* methylated amorphous SiO₂ with 2.8 Si-CH₃/nm² and 1.4 OH/nm² (model of SiOCH), H2O adsorbed on a full inhibitor layer of butylphosphonic acid (bound by BuPO3H2 + OH* → PC4H10O3* + H2O; 0.7 per nm²), 1.45 nm² cell: transition-state theory on r2SCAN+rVV10 (remark: this method missed its lab check on layers' densities and losses; one patch of a glass that a learned potential made; the slab may have a lower form) Arrhenius activation energy of molecular desorption (250 °C) 0.46 eV, log10 of the prefactor of molecular desorption in s⁻¹ (250 °C) 15.8, log10 of the rate constant of molecular desorption in s⁻¹ (150 °C) 10.3, log10 of the rate constant of molecular desorption in s⁻¹ (250 °C) 11.4, log10 of the rate constant of molecular desorption in s⁻¹ (350 °C) 12.1, log10 of the rate constant of molecular desorption in s⁻¹ (450 °C) 12.6
* a-Si₃N₄ with 4.3 NH₂/nm² and 4.3 NH/nm², bis(2,4-dimethylpentadienyl)ruthenium adsorbed on a full inhibitor layer of acetylacetone (enol) (bound by Hacac + NH2* → C5H7O2* + NH3; 3.4 per nm²), less one molecule per cell,, 1.16 nm² cell: transition-state theory on HSE06-D3(BJ)//r2SCAN+rVV10 (remark: not checked against measurements; one patch of a glass that a learned potential made; the slab has a lower form; with estimated vibrations) Arrhenius activation energy of molecular desorption (250 °C) 0.70 eV, log10 of the rate constant of molecular desorption in s⁻¹ (150 °C) 10.6, log10 of the rate constant of molecular desorption in s⁻¹ (250 °C) 12.2
* amorphous HfO₂ surface bearing 6.7 OH groups per nm², tricarbonyl(2,3-dimethylbutadiene)ruthenium adsorbed, 1.19 nm² cell: transition-state theory on ωB97M-V//r2SCAN+rVV10 (remark: not checked against measurements; one patch of a glass that a learned potential made) Arrhenius activation energy of molecular desorption (250 °C) 1.07 eV, log10 of the rate constant of molecular desorption in s⁻¹ (150 °C) 5.5, log10 of the rate constant of molecular desorption in s⁻¹ (250 °C) 8.0, log10 of the rate constant of molecular desorption in s⁻¹ (350 °C) 9.7, log10 of the rate constant of molecular desorption in s⁻¹ (450 °C) 10.8
* bare W(110), bis(cyclopentadienyl)dimethylhafnium adsorbed on a full inhibitor layer of bis(dimethylamino)dimethylsilane (bound by SiMe2(NMe2)2 → SiC4H12N* + C2H6N*; 1.3 per nm²), 1.48 nm² cell: transition-state theory on r2SCAN+rVV10 (remark: not checked against measurements; with estimated vibrations) Arrhenius activation energy of molecular desorption (250 °C) 0.64 eV, log10 of the prefactor of molecular desorption in s⁻¹ (250 °C) 17.8, log10 of the rate constant of molecular desorption in s⁻¹ (150 °C) 10.1, log10 of the rate constant of molecular desorption in s⁻¹ (250 °C) 11.6, log10 of the rate constant of molecular desorption in s⁻¹ (350 °C) 12.6
* clean ruthenium (0001) surface, bis(ethylcyclopentadienyl)ruthenium adsorbed on a full inhibitor layer of butanal (bound by butanal → C4H7O* + ½ H2; 3.8 per nm²), 1.57 nm² cell: transition-state theory on rev-vdW-DF2//r2SCAN+rVV10 (remark: not checked against measurements; with estimated vibrations) Arrhenius activation energy of molecular desorption (250 °C) 0.59 eV, log10 of the rate constant of molecular desorption in s⁻¹ (150 °C) 11.2, log10 of the rate constant of molecular desorption in s⁻¹ (250 °C) 12.6